HSE06 on r2SCAN geometries run on amorphous InZnO_x (In/Zn = 1/1), O atom (bonded to 3 In and 1 Zn; 3.64 Å from the defect) at an O vacancy with one H 4.2 Å away (charge +1; as H on metal; the missing O was bonded to 3 In and 1 Zn; the metals nearest to the vacant site are In at 2.0 Å, In at 2.3 Å, In at 2.5 Å, Zn at 2.6 Å and Zn at 2.6 Å) (remark: such values missed their lab check; a learned potential made the glass) finished: electric quadrupole coupling constant C_Q of the O-17 nucleus = 2.11 MHz
RPBE ΔSCF on r2SCAN+rVV10 geometries run on Mo(110) slab with a p(2×1) array of O adatoms in threefold-coordinated hollows (½ monolayer), C atom (bonded to H and 2 C; one of 4 alike) of intact adsorbed benzotriazole, coverage 0.89 × 10¹⁴ cm⁻² (remark: not checked against measurements) finished: core-level C 1s binding-energy shift (relative to C bonded to H and 2 C in gaseous benzotriazole, a mean over 4 such atoms, after adding the adsorbate-free surface's work function) = -1.38 eV
r²SCAN run on an As vacancy with added F near the interface of pseudomorphic In0.5Ga0.5As on InP(001), 0.8 Å into the In0.5Ga0.5As from interface 1 (remark: one site in one model; its depth differs with its charge; not checked against measurements) finished: energy gained by binding F, relative to interstitial F 8.2 Å into In0.5Ga0.5As, for EF at the In0.5Ga0.5As valence-band edge = 1.87 eV, E_bind(F) w.r.t. F_i 8.2 Å into In0.5Ga0.5As, positive if bound, EF = E_midgap of In0.5Ga0.5As = 1.87 eV, binding energy of F (positive for bound) referenced to the F interstitial 8.2 Å deep in In0.5Ga0.5As, EF at the conduction-band minimum of In0.5Ga0.5As = 1.87 eV
DD-RSH-CAM run on zinc-blende AlAs (space group No. 216), Mo-for-Al substitution finished: free-to-bound emission linewidth at 300 K (hole capture in charge state 0) = 0.30 eV
r2SCAN+rVV10 run on bare Ru(0001), gain peak (mostly the C-C stretch of CH bonded to two C and Ru; the 2nd highest in wavenumber of 3 such) in the infrared difference spectrum (after less before, reacting groups only, field normal to the surface, 20 cm-1 line width) of the step RuCp2 → C10H9Ru* + H* (RuCp2 dissociates at a C-H bond of a ring), 1.0 nm² cell (remark: not checked against measurements; the product may have lower forms) finished: IR intensity increase ΔI per cell, as one line of the same peak height = 3.9 km/mol
r²SCAN run on amorphous InZnO_x (In/Zn = 2/1), In atom (bonded to 6 O at 2.16 to 2.33 Å), sample 4, generated by quenching, no defect introduced (remark: such values missed their lab check, which had only other elements; a learned potential made the glass) finished: QCC C_Q for In-115 = -71 MHz, electric-field-gradient (EFG) asymmetry η = 0.69
optB88-vdW on rev-vdW-DF2 geometries run on bare Cu(110), ordered monolayer of the carboxylic acid C13H26O2 (R-COOH → RCOO* + ½ H2, R = dodecyl) (remark: not checked against measurements; a thicker slab binds a little more weakly; a small difference, which magnifies errors) finished: ΔE per added molecule (3.72 → 4.46 molecules/nm², ΔE < 0 favorable) = -2.8 eV, ΔE per added molecule (4.46 → 5.58 molecules/nm², ΔE < 0 favorable) = -2.5 eV
HSE06 on r2SCAN+rVV10 geometries run on wurtzite GaN co-doped with Li (12.5% of cation sites) and Hf (25% of cation sites), unstressed, one Ga30Hf12Li6N48 SQS, uniform polarity inversion across the flat-layer hexagonal state finished: calculated band gap Eg (at the transition state) = 2.56 eV
PBEsol run on anatase cell of 16 TiO2 units with 2 Y and 1 Mo occupying Ti positions, most stable arrangement identified, cell fully relaxed at 0 GPa (remark: the same calculation in r2SCAN+rVV10 missed its lab check; the rutile cell is partly reconstructed; the rutile cell can't hold a distortion that may lower it; these methods wrongly put other TiO2 phases below rutile) finished: total-energy difference (this phase minus rutile) = -48.4 meV per formula unit
TASK run on near-interfacial V_O in an amorphous ZrO2/SiO2 bilayer, both layers amorphous, 2.0 Å deep in the a-ZrO2 layer measured from interface 2, bonded to 3 Zr (remark: one site in one model; shallow levels aren't counted; a lower structure may be missing) finished: stable defect charge at EF − EV = 0, with EV that of a-ZrO2 = 2 e, thermodynamically stable charge state for EF at the a-ZrO2 CBM = 0.00 e
rev-vdW-DF2 run on TaBr5* dissociation to TaBr4* + Br* on the (110) face of Al-terminated Al3Ta carrying 3.6 CH3CH(CH2)CH3 per nm², 1.4 nm² of surface per periodic cell (remark: the layer rearranges into a higher form than its reference, and a lower one may exist) finished: dTS(Ta-Br), breaking bond = 3.84 Å, magnitude of the TS imaginary frequency with the slab atoms held fixed = 15 cm⁻¹, net adsorbate charge at the transition state from Bader analysis = -0.62 e, zero-point energy contribution to the forward activation barrier = -0.01 eV
DD-PBE0 + transition-state theory with r2SCAN prefactors run on low-density a-InGaZnO4 (5.53 g/cm³) with interstitial H, average over samples (remark: a learned potential made the glass; the activation energy is too high, to judge by measurements) finished: log₁₀(D / cm² s⁻¹) at 100 °C for EF = E_CBM, including trapping at q = -1 = -21.0
rev-vdW-DF2 run on α-cristobalite SiO2(101) slab bearing 4.9 single silanols (≡Si-OH) per square nanometer of surface, band of the torsion of OH bonded to B (one mode per cell) at the reacting site before the step B-O-H* + HfCl4 → B-O-HfCl3* + HCl (earlier: BCl3 binds at O-H and loses Cl as HCl, then H2O replaces the grafted group's Cl with OH, releasing HCl (twice)), cell covering 1.6 square nanometres (remark: not checked against measurements) finished: IR intensity per cell from the dynamic dipole normal to the surface = 71 km/mol
r2SCAN + transition-state theory run on interstitial F in amorphous In-Ga-Zn oxide (In:Ga:Zn = 1:4:1), mean over sites (remark: a learned potential made the glass; not checked against measurements; a lower hop is often missed; one hop doesn't show how mobile it is) finished: log10 of the F hopping rate in s⁻¹ over the lowest barrier, charge state -1, at 100 °C = -1.8, log10 of the F hopping rate in s⁻¹ over the lowest barrier, charge state -1, at 250 °C = 2.5, log10 of the F hopping rate in s⁻¹ over the lowest barrier, charge state -1, at 400 °C = 4.8
HSE06-D3(BJ)//r2SCAN+rVV10 run on clean Si0.75Ge0.25(001)-2×1, strained to the lattice of Si (−1.0%), reaction Bi (adatom) + Si (top layer) → Bi (top layer) + Si (adatom) (an adatom's exchange into the top layer), 2.36 nm² cell (remark: not checked against measurements; one random arrangement of the alloy) finished: net energy change on reaction, ΔE = -0.07 eV, reaction energy into the product at the optimal site identified = -0.28 eV
HSE06-D3(BJ)//r2SCAN+rVV10 with a ωB97M-V cluster correction run on H-terminated Ge(001)-(2×1) except at the reaction site, reaction SnH4(g) → SnH3* + H* (dissociative adsorption; SnH3 goes to the Sn atom and H to the Ge atom) at the two atoms of one dimer (bare Ge and bare Sn), cell cross-section 2.56 nm² parallel to the surface (remark: r2SCAN+rVV10 missed its lab check on barriers; the saddle covers only part of the step) finished: barrier height referenced to the adsorbed state = 0.27 eV, apparent activation energy (TS relative to the separated reactants) = -0.33 eV